{"formula": "wurtzite GaN with Be on 25% of the cation sites and Zr on 25% of the cation sites", "case": "stress-free, one quasi-random Ga24Be12Zr12N48 cell, uniform polarization reversal through the layered hexagonal structure", "xc": "LDA", "remark": "not checked against measurements", "switching barrier E_b [meV per formula unit]": 209.5, "reaction energy of polarization switching, E_final − E_initial, without dopant rearrangement [meV per formula unit]": 17.2, "spontaneous polarisation along c, taken as half the switched charge [μC cm⁻²]": 107.6}
{"formula": "amorphous ternary oxide containing indium and gallium in a mole ratio of 2 to 1", "case": "O atom (bonded to 1 In and 2 Ga; to 2 In and 2 Ga without the defect; 2.68 Å from the defect) at an O vacancy holding one H (charge +1; as H on metal; the missing O was bonded to 2 In and 2 Ga; nearest metals Ga at 1.8 Å, In at 2.2 Å, Ga at 2.3 Å, In at 2.4 Å and Ga at 3.4 Å)", "xc": "LAK on r²SCAN geometries", "remark": "such values missed their lab check; a learned potential made the glass; the structure isn't a minimum in HSE06", "C_Q (e²qQ/h) of ¹⁷O [MHz]": 4.62}
{"formula": "amorphous ternary oxide containing indium and zinc in a mole ratio of 2 to 1", "case": "In atom (bonded to 6 O at 2.15 to 2.23 Å), defect-free, quenched sample 5", "xc": "LAK on r²SCAN geometries", "remark": "such values missed their lab check, which had only other elements; a learned potential made the glass; the sign means little, as η is near 1", "¹¹⁵In nuclear quadrupole coupling constant (C_Q) [MHz]": -136}
{"formula": "amorphous InGaZnO4 (cooled at 3 K/ps)", "case": "O atom (bonded to 2 In and 2 Ga; 3.01 Å from the defect) at interstitial H (charge -1; as a hydroxyl; nearest metals Ga at 2.4 Å, Zn at 2.4 Å, In at 2.5 Å, In at 2.8 Å and Ga at 3.3 Å)", "xc": "HSE06 on r²SCAN geometries", "remark": "such values missed their lab check; a learned potential made the glass; it may ionize in a larger cell; metals trap two of the electrons, and in HSE06 such forms are almost never as stable as charge +1; includes a lasting rearrangement of the glass", "C_Q (e²qQ/h) of ¹⁷O [MHz]": 2.75}
{"formula": "A-type La₂O₃", "case": "Zr replacing La adjacent to F replacing O, charge +1, spin 1/2, on the O site with 6 La at a mean 2.73 Å, about C1 symmetry, nucleus: O with 1 Zr at 2.14 Å and 3 La at 2.31 to 2.37 Å, 2.14 Å from the atom with the most spin", "xc": "HSE06", "isotropic ¹⁷O hyperfine constant A_iso [MHz]": -6.70, "uniaxial hyperfine constant b of the oxygen-17 nucleus (A∥ = a + 2b) [MHz]": -6.21, "net unpaired spin inside the atomic Voronoi polyhedron [electrons]": 0.074, "integrated s spin density inside the atomic PAW sphere [electrons]": 0.001, "PAW-sphere p spin population of the atom [electrons]": 0.026}
{"formula": "reactant complex of the gas-phase ligand exchange Rh(EtCp)(cod) + Al(CH3)3 → Rh(CH3)(cod) + Al(EtCp)(CH3)2", "case": "singlet; cod: 1,5-cyclooctadiene", "xc": "r²SCAN-D4//ωB97X-D3(BJ)", "remark": "not checked against measurements", "H − H(separated reactants) at 298 K [kJ/mol]": -43.6}
{"formula": "Al(N(CH3)2)3 adsorbed on Al/Cu-terminated θ-CuAl2(101)", "xc": "RPBE//rev-vdW-DF2", "remark": "the same calculation in rev-vdW-DF2 missed its lab check on binding energies", "harmonic free energy of adsorption at 10 Pa and 200 °C [eV]": 0.77, "harmonic free energy of adsorption at 10 Pa and 300 °C [eV]": 1.07, "harmonic free energy of adsorption at 10 Pa and 400 °C [eV]": 1.37}
{"formula": "dicobalt hexacarbonyl tert-butylacetylene adsorbed on amorphous Al2O3 with 7.2 F per nm²", "case": "coverage 0.45 per nm², intact", "xc": "rev-vdW-DF2//r²SCAN+rVV10", "remark": "not checked against measurements; one small patch, and a learned potential made the glass; the surface is metastable, as it has a lower form", "E_ad (negative values indicate attraction to the surface) [eV]": -1.09}
{"formula": "vitreous MgAl₂O₄", "case": "reaction Al-O + HF → Al-F + H-O of one molecule with one Al-O bond, at one 1.77 Å bond picked as typical, with the attacked Al bonded to 4 O, and the leaving O to 1 Al and 3 Mg at angles of 104°, 115° and 128° to the bond", "xc": "PBE0-D3(BJ) on r²SCAN+rVV10 geometries", "remark": "a learned potential made the glass; the molecule falls apart with no barrier; the attacked bond doesn't fully break", "calculated cell bandgap at the Γ point after the reaction [eV]": 6.09}
{"formula": "RhSi", "sg": "Pnma, no. 62", "case": "Cd hopping between interstitial positions, axes b < a < c", "xc": "PBEsol on r²SCAN geometries", "remark": "not checked against measurements", "migration energy along [010] [eV]": 1.52, "E_m in the (100) plane [eV]": 1.71, "migration barrier in all three dimensions [eV]": 1.92, "formation energy of the highest transition state for Cd migration, referenced to bulk Cd [eV]": 5.75}
{"formula": "subsurface F_i in Mo(111)", "case": "1.9 F atoms/nm², most stable site up to 2.15 Å deep", "xc": "rev-vdW-DF2", "remark": "this method missed its lab check on pure metals", "fluorine incorporation energy for μ_F = E(HF) − ½ E(H₂) (gas-phase references, negative if exothermic) [eV]": 3.39, "energy difference ΔE with respect to F at the surface adsorption site [eV]": 4.93}
{"formula": "HfZrO₄", "sg": "Pc, no. 7", "case": "Co replacing Hf, polar orthorhombic phase, Hf and Zr in alternate (001) planes, charge -2, spin 3/2, about C1 symmetry, nucleus: O with 2 Zr at 2.11 to 2.21 Å, 1 Co at 2.14 Å and 1 Hf at 2.19 Å, 2.14 Å from the atom with the most spin", "xc": "HSE06", "PAW-sphere p spin population of the atom [electrons]": 0.021}
{"formula": "one Sc atom on suspended single-layer 1T-ZrS₂ with a closest-spaced pair of V_S, one per face", "xc": "HSE06+rVV10 on r²SCAN+rVV10 geometries", "remark": "the same calculation in r2SCAN+rVV10 missed its lab check; may not be converged; includes a lasting relaxation of the sheet; the empty opening is metastable; the highest hop lies on one face, not in the crossing", "relative energy of the permeation transition state (reference: isolated atom) [eV]": -3.35, "transition-state energy of through-layer migration, adatom on the pristine layer as reference [eV]": 1.00}
{"formula": "wurtzite AlN", "sg": "P6₃mc, no. 186", "case": "native N interstitial adjacent to Zr replacing Al, charge -2, atom: Al with 5 N at 1.94 to 2.01 Å, 1.9 Å from the defect", "xc": "r²SCAN ΔSCF", "remark": "such values missed their lab check, which had only other elements", "binding-energy shift of the Al 2p photoemission peak from its position in the defect-free material [eV]": -1.27, "initial-state Al 2p binding-energy shift with respect to the pristine crystal [eV]": -1.14, "ΔE_B(Al 2p) due to final-state effects (vs. the pristine host) [eV]": -0.13}
{"formula": "free-standing (110) slab of tetragonal (P42/nmc) ZrO₂ with 6 cation layers", "case": "indexed on a 3.6 × 3.6 × 5.2 Å cell, with 2 H2O taken up on each face per 26 Å² cell", "xc": "HSE06 on r²SCAN+rVV10 geometries", "remark": "the same calculation in r2SCAN+rVV10 missed its lab check; the bare film is only metastable", "average adsorption energy E_ads per H₂O molecule, referenced to the clean slab (negative if favourable) [eV]": -1.570}
{"formula": "gas-phase dissociation As(NEt2)2(OH)⁻ → As(NEt2)2⁻ + OH", "xc": "ωB97M-V//ωB97X-D3(BJ)", "remark": "not checked against measurements; the ion is at best metastable", "ΔE_diss(0 K) [eV]": 2.15}
{"formula": "zincblende GaAs", "case": "Te replacing As adjacent to an As-on-Ga antisite, charge 0, spin 1/2, about C3v symmetry, nucleus: Te with 3 Ga at 2.63 Å, part of the defect, 3.43 Å from the atom with the most spin", "xc": "PBEsol on HSE06 geometries", "remark": "the isotropic part lacks core polarization; in a test radical the isotropic part was over 25% off the all-electron value", "¹²⁵Te isotropic hyperfine coupling constant A_iso [MHz]": -20.5, "anisotropic ¹²⁵Te hyperfine constant b (A∥ = a + 2b) [MHz]": -16.7}
{"formula": "H-covered Si(001)-2×1", "case": "reaction GeH3SiH3(g) + H* → GeH3* + SiH4(g) (exchange with a surface group; the molecule's Ge atom gives one of its own H atoms to the leaving group, and takes the surface's) at a surface Ge atom next to Si, 2.36 nm² cell", "xc": "transition-state theory on HSE06-D3(BJ)//r²SCAN+rVV10 with a CCSD(T) cluster correction", "remark": "not checked against measurements", "log10 reaction rate (s⁻¹ per free site, from the gas, 1 Torr, 400 °C)": -6.2, "log10 reaction rate (s⁻¹ per free site, from the gas, 1 Torr, 600 °C)": -4.0, "log10 reaction rate (s⁻¹ per free site, from the gas, 1 Torr, 800 °C)": -2.6, "log10 reaction rate (s⁻¹ per free site, from the gas, 1 Torr, 1000 °C)": -1.6, "log_10 k(400 °C) for barrier crossing by the adsorbed reactant (k in s⁻¹)": 1.6, "log_10 k(600 °C) for barrier crossing by the adsorbed reactant (k in s⁻¹)": 4.3}
{"formula": "o-HfO₂", "sg": "Pca2₁, no. 29", "case": "O vacancy defect adjacent to Al replacing Hf, charge 0, spin 1/2, on the O site with 4 Hf at a mean 2.18 Å, about C1 symmetry, nucleus: Hf with 6 O at 2.03 to 2.25 Å, 3.42 Å from the atom with the most spin", "xc": "PBEsol on HSE06 geometries", "remark": "hardly checked against measurements for such a metal; the electron may be partly the host's own; the orbital term is left out, and may be large; the isotropic part lacks core polarization", "¹⁷⁷Hf Fermi contact hyperfine interaction [MHz]": 29.2, "¹⁷⁷Hf anisotropic hyperfine parameter b (A∥ = a + 2b) [MHz]": 7.28}
{"formula": "Cl-covered Ge(110)", "case": "neutral S atom on Ge's site, 1.36 nm² cell", "xc": "r²SCAN+rVV10", "remark": "includes a rearrangement of the surface; includes the strain of a crowded layer", "average bond length between S in the second atomic layer and its host neighbors [angstrom]": 2.40, "d̄_S-host, fourth atomic layer [angstrom]": 2.38}
{"formula": "migration of atomic nitrogen out toward the stepped (211) face of iridium", "case": "the most weakly bound atom of an adsorbed layer of 9.6 N atoms/nm² (7 per cell), with the others left on the surface, from its most stable site up to 2.15 Å deep to that on the surface", "xc": "BEEF-vdW on rescaled rev-vdW-DF2 geometries", "remark": "not checked against measurements", "overall activation barrier E_a (not ZPE-corrected) [eV]": 0.44}
{"formula": "product complex of the gas-phase ligand exchange Ti(CH3CH(CH3)O)4 + SiH2Cl2 → Ti(CH3CH(CH3)O)3Cl + SiH2ClOCH(CH3)2", "case": "singlet", "xc": "ωB97X-D3(BJ)", "Ti-O bond length (bond that breaks during the reaction) [angstrom]": 2.21, "MBO of the Ti–O bond that breaks in the reaction": 0.27, "Si-Cl bond length (bond that breaks during the reaction) [angstrom]": 4.43, "MBO of the Si–Cl bond that breaks in the reaction": 0.00, "d(Ti–Cl) for the bond formed by the reaction [angstrom]": 2.26, "Mayer bond order of the new Ti–Cl bond made by the reaction": 0.98}
{"formula": "an extra Ag atom in hydrogenated amorphous silicon carbonitride (SiCN:H) with 39% H", "case": "mean over cells' lowest sites", "xc": "r²SCAN+rVV10 on r²SCAN geometries", "remark": "not checked against measurements; the glass is a bond-switching model; charge or spin leaves the guest in some cells; inside a band", "double donor level (2+/+) above E_v [eV]": -0.49}
{"formula": "(110) surface of aluminum, initially bare, with 6.7 fluorine atoms added per square nanometer", "case": "recoil ejection of F from the surface, kick along the outward normal to the F atom, which has 1 F-Al bond to the surface and is outermost, 0.90 nm² cell at 0 K, one trajectory after a recoil of 8.173 eV", "xc": "r²SCAN molecular dynamics", "normal kinetic energy of the F atom at 6.17 fs [eV]": 6.31, "normal kinetic energy of the F atom at 13.52 fs [eV]": 4.14, "normal kinetic energy of the F atom at 21.04 fs [eV]": 2.77, "normal kinetic energy of the F atom at 32.37 fs [eV]": 1.73, "normal kinetic energy of the F atom at 46.26 fs [eV]": 1.26, "normal kinetic energy of the F atom at 59.25 fs [eV]": 1.09}